Calculations on H on N's site at the threading edge (a-type) dislocation in GaN (space group P63mc) (Burgers vector 1/3⟨11-20⟩, line along [0001], glide plane (1-100), core structure: 8 ring, one defect per 10.4 Å of line) with dielectric-dependent r2SCAN hybrid on r2SCAN geometries (remark: the same calculation in r2SCAN missed its lab check in Si; the clean core has a lower form, which was corrected for; the core shifts or is rebuilt, so it depends on the defects' spacing) yield a binding energy to the dislocation (positive = attractive) for a mid-gap Fermi level, charge state 0 at the core and +2 in the bulk of 3.28 eV.
Calculations on O on P's site at the Ga core of the 30° Shockley partial in GaP (space group F-43m) (Burgers vector 1/6⟨112⟩, line along ⟨110⟩, glide plane (111), core structure: glide set, with its core atoms paired along the line, one defect per 15.4 Å of line) with r2SCAN (remark: this method missed its lab check in Si; includes the potential of a charged line, which depends on the cell) yield a defect–dislocation binding energy for q = +1, positive for attraction of 0.86 eV and a defect–dislocation binding energy for q = -1, positive for attraction of 0.79 eV.
With dielectric-dependent r2SCAN hybrid on r2SCAN geometries, we obtain for Zn interstitial at the As-core 90° Shockley partial dislocation in aluminium arsenide (space group F$\bar{4}$3m) (Burgers vector 1/6⟨112⟩, line along ⟨110⟩, glide plane (111), core structure: glide set, with the double-period reconstruction, one defect per 16.1 Å of line) (remark: the same calculation in r2SCAN missed its lab check in Si; the core shifts or is rebuilt, so it depends on the defects' spacing; includes the potential of a charged line, which depends on the cell) a binding energy to the dislocation (positive = attractive) for a mid-gap Fermi level, charge state -2 at the core and +2 in the bulk of 2.26 eV.
Calculations on substitutional Ga on the Si site at a pure-edge threading dislocation (b = a) in carborundum (space group P6$_3$mc) (4H polytype, Burgers vector 1/3⟨11-20⟩, line along [0001], glide plane (1-100), lowest core structure found, one defect per 10.1 Å of line) with r2SCAN (remark: this method missed its lab check in Si; may not be converged with the cell's size; a better reconstructed core would probably bind less) yield a dislocation binding energy for a Fermi level 0.69 eV above the valence band maximum, positive if attractive of 1.78 eV and a dislocation binding energy for a Fermi level 1.38 eV above the valence band maximum, positive if attractive of 1.43 eV.
Calculations on C on Ga's site at the As core of the Lomer edge dislocation in GaAs (space group F-43m) (Burgers vector 1/2⟨110⟩, line along ⟨110⟩, glide plane (001), core structure: 5/7 ring, one defect per 16.0 Å of line) with dielectric-dependent r2SCAN hybrid on r2SCAN geometries (remark: the same calculation in r2SCAN missed its lab check in Si; includes the potential of a charged line, which depends on the cell; the crystal between the cell's cores is strongly sheared) yield a defect–dislocation binding energy for q = +1, positive for attraction of 1.17 eV.
With r2SCAN, we obtain for Si-site Tl at a perfect (undissociated) screw dislocation in elemental silicon (space group Fd$\bar{3}$m) (Burgers vector 1/2⟨110⟩, line along ⟨110⟩, core structure: glide set, reconstructed with a double period, one defect per 15.4 Å of line) (remark: this method missed its lab check) a dislocation binding energy for a Fermi level 0.21 eV above the valence band maximum, positive if attractive of 0.73 eV and a dislocation binding energy for a Fermi level 0.57 eV above the valence band maximum, positive if attractive of 0.58 eV.
Calculations on Fe_In at the In core of the 30° Shockley partial dislocation in indium monophosphide (space group F$\bar{4}$3m) (Burgers vector 1/6⟨112⟩, line along ⟨110⟩, glide plane (111), core structure: glide set, with its core atoms paired along the line, one defect per 16.7 Å of line) with HSE06 on r2SCAN geometries (remark: the same calculation in r2SCAN missed its lab check in Si) yield a defect–dislocation binding energy for q = 0, positive for attraction of 0.45 eV.
With r2SCAN, we obtain for H interstitial at a threading edge dislocation in aluminium nitride (space group P6$_3$mc) (Burgers vector 1/3⟨11-20⟩, line along [0001], glide plane (1-100), core structure: 4 ring, one defect per 10.0 Å of line) (remark: this method missed its lab check in Si; the clean core has a lower form, which was corrected for; the core shifts or is rebuilt, so it depends on the defects' spacing) a dislocation binding energy for a Fermi level 0.56 eV above the valence band maximum, positive if attractive of 2.21 eV and a dislocation binding energy for a Fermi level 3.09 eV above the valence band maximum, positive if attractive of 2.83 eV.